Mg4N2Se in Cmcm
functional: r2SCAN
m_e*: 0.19 m_e